| Formula | Symmetry | Case | Functional | Remark | Result |
|---|---|---|---|---|---|
| alpha-quartz silicon(IV) oxide | - | F–Hf complex (F$_{\mathrm{O}}$–Hf$_{\mathrm{Si}}$), charge -1 | DFT-r2SCAN | - | atoms-in-molecules (AIM) charge of one oxygen atom 3.3 Å from the defect's center -1.62 e; average Bader charge of 2 O atoms 3.4 Å from the defect center -1.62 e; atoms-in-molecules (AIM) charge of one silicon atom 3.4 Å from the defect's center 3.23 e; average Bader charge of 2 O atoms 3.5 Å from the defect center -1.62 e; atoms-in-molecules (AIM) charge of one oxygen atom 3.6 Å from the defect's center -1.61 e; atoms-in-molecules (AIM) charge of one silicon atom 3.9 Å from the defect's center 3.23 e |
| dangling bond on an N atom bonded to two Si, near Si$_{3}$N$_{4}$/polar-GaN interfaces | - | 2.7 Å into the amorphous Si3N4 from interface 1, the Ga face, (0001), of GaN against Si3N4, total charge 0, reaction: N-H + H′2 → N-H′ + HH′ | DFT-HSE06 | one path at one site in one model; the bonds that change differ from those named; an end point may not be fully relaxed; more than one step, with one saddle converged; not checked against measurements | backward barrier 1.30 eV |
| amorphous InGaZnO4 of low density (5.53 g/cm³) | - | O atom (of a hydroxyl; neighbours In at 2.10 Å (which has 5 O), In at 2.10 Å (6 O); H at 0.990 Å; 0.99 Å from the defect) at interstitial H (charge +1; as a hydroxyl; nearest metals Ga at 2.5 Å, In at 2.7 Å, In at 2.7 Å, In at 2.8 Å and Zn at 3.1 Å) | LAK on r2SCAN geometries | such values missed their lab check; a learned potential made the glass; the sign means little, as η is near 1 | C_Q (e²qQ/h) of ¹⁷O 6.01 MHz; electric-field-gradient (EFG) asymmetry η 0.90 |
| hydroxylated m-ZrO$_{2}$($\bar{1}$11) (4.5 bridging OH nm⁻²) | - | reaction O-H* + (O)2Zr(NMe2)2* → (O)3Zr(NMe2)* + HNMe2 (later ligand exchange; following O-H* + Zr(NMe2)4 → O-Zr(NMe2)3* + HNMe2 and then O-H* + O-Zr(NMe2)3* → (O)2Zr(NMe2)2* + HNMe2; the grafted Zr is bonded to four O of the surface), 1.33 nm² cell | ωB97M-V//r2SCAN+rVV10 | not checked against measurements; may be largely strain; the initial surface has a lower form | reaction energy including product desorption 1.60 eV; surface reaction energy excluding product desorption -0.10 eV |
| orthorhombic nickel monosilicide | Pnma | P incorporated on the Si sublattice (P$_{\mathrm{Si}}$) | DFT-PBEsol | not checked against measurements | V$_{rel}$ -0.4 Å³; formation energy sensitivity to equibiaxial tensile strain in the (001) plane, ∂E$_{form}$/∂ε -4 meV/%; dE_f/dε (uniaxial stress ∥ [100], tensile ε > 0) 1 meV/% |
| pristine Cu(110) after an uptake of 1.4 Cl atoms nm⁻² | - | recoil ejection of Cl from the surface, kick along the outward normal to the Cl atom, which has 2 Cl-Cu bonds to the surface and is outermost, 0.72 nm² cell at 0 K, one trajectory after a recoil of 4.014 eV | r2SCAN molecular dynamics | the fragment may still share charge with the slab where its flight was stopped | height of the Cl atom above its initial position at 13.04 fs 0.59 Å; height of the Cl atom above its initial position at 24.44 fs 1.03 Å; height of the Cl atom above its initial position at 40.91 fs 1.56 Å; height of the Cl atom above its initial position at 57.68 fs 2.00 Å; height of the Cl atom above its initial position at 81.7 fs 2.53 Å |
| hydroxylated alpha-phase Al$_{2}$O$_{3}$ (0001) with 15.3 × 10¹⁴ bridging OH groups per cm² | - | C atom (in C2H6Al; bonded to 3 H and Al; C-Al 2.02 Å) of the adsorbed product of the step O-SiMe3* + Al2Me6 → O-Al2Me5* + SiMe4 (earlier: SiMe3(NMe2) binds at O-H and loses NMe2 as HNMe2), coverage 0.73 per nm² | PBEsol ΔSCF on r2SCAN+rVV10 geometries | not checked against measurements; the product may have lower forms | core-level C 1s binding-energy shift (relative to C bonded to 3 H and Al in gaseous Al2Me6) -1.23 eV |
| gas-phase reaction BiPh3 + H2O → BiPh2(OH) + C6H6 | - | - | r2SCAN-D4//PBE0-D3(BJ) | not checked against measurements; the barrier from the reactants' complex may be much higher | ΔH‡ (298 K), one step, relative to separated reactants 110.2 kJ mol⁻¹ |